When anti-NiAs-type niobium mononitride (started as P63/mmc (form 2)) is calculated with MS2 (remark: doubtful: it includes the strain energy of another functional's geometry), the ΔE relative to P63/mmc (form 1) is -187.7 meV per atom.